r²SCAN+rVV10 predicts that hexagonal Bi4 Ga1 In6 in P-6m2 has a centre of gravity of the occupied Ga 4p states with respect to the Fermi energy of -3.59 eV, a Bi 6s PDOS per atom integrated over occupied states of 1.8, a centre of gravity of the occupied Bi 6s states with respect to the Fermi energy of -10.71 eV, a Bi 6p PDOS per atom integrated over occupied states of 3.0 and a centre of gravity of the occupied Bi 6p states with respect to the Fermi energy of -2.80 eV. r2SCAN predicts that Hf2GeC MAX phase has a centre of gravity of the occupied C 2p states with respect to the Fermi energy of -3.77 eV. r²SCAN+rVV10 gives monoclinic P1 Se2 Te1 Y4 in P2/m a centre of gravity of the occupied Te 5p states with respect to the Fermi energy of -4.47 eV, a Se 4p PDOS per atom integrated over occupied states of 4.6 and a centre of gravity of the occupied Se 4p states with respect to the Fermi energy of -4.90 eV. r²SCAN+rVV10 predicts that CsRb2Pa3S8 in Cm has a centre of gravity of the occupied Pa 5f states with respect to the Fermi energy of -1.93 eV, a S 3p PDOS per atom integrated over occupied states of 4.6 and a centre of gravity of the occupied S 3p states with respect to the Fermi energy of -3.38 eV. r2SCAN gives monoclinic C1 Fe2 La2 Si2 in C2/m a centre of gravity of the occupied Si 3p states with respect to the Fermi energy of -2.67 eV, a C 2p PDOS per atom integrated over occupied states of 3.2 and a centre of gravity of the occupied C 2p states with respect to the Fermi energy of -3.40 eV. r²SCAN+rVV10 predicts that YbAgBi in P63mc has a centre of gravity of the occupied Bi 6s states with respect to the Fermi energy of -11.89 eV, a Bi 6p PDOS per atom integrated over occupied states of 3.8 and a centre of gravity of the occupied Bi 6p states with respect to the Fermi energy of -3.29 eV. r2SCAN gives Sc2CSb in R-3m a centre of gravity of the occupied Sb 5p states with respect to the Fermi energy of -3.15 eV. r2SCAN predicts that Y5AsP4 in Immm has a centre of gravity of the occupied P 3p states with respect to the Fermi energy of -2.22 eV. r2SCAN predicts that orthorhombic As1 Ce1 Se1 in Pnma has a centre of gravity of the occupied As 4p states with respect to the Fermi energy of -3.11 eV, a Se 4p PDOS per atom integrated over occupied states of 4.5 and a centre of gravity of the occupied Se 4p states with respect to the Fermi energy of -2.94 eV. r²SCAN+rVV10 gives rhombohedral As3 La8 P1 Se4 in R-3m a centre of gravity of the occupied As 4p states with respect to the Fermi energy of -2.58 eV, a P 3p PDOS per atom integrated over occupied states of 3.8, a centre of gravity of the occupied P 3p states with respect to the Fermi energy of -2.65 eV, a Se 4p PDOS per atom integrated over occupied states of 4.5 and a centre of gravity of the occupied Se 4p states with respect to the Fermi energy of -4.20 eV. r²SCAN+rVV10 gives tetragonal Ba4 Ga1 Sb4 in P4_2/nmc a centre of gravity of the occupied Sb 5s states with respect to the Fermi energy of -8.16 eV, a Sb 5p PDOS per atom integrated over occupied states of 4.4 and a centre of gravity of the occupied Sb 5p states with respect to the Fermi energy of -1.09 eV. r²SCAN+rVV10 gives triclinic Ag2 P1 Se4 Te1 in P1 a centre of gravity of the occupied Te 5p states with respect to the Fermi energy of -4.05 eV, a Se 4p PDOS per atom integrated over occupied states of 4.5 and a centre of gravity of the occupied Se 4p states with respect to the Fermi energy of -3.33 eV.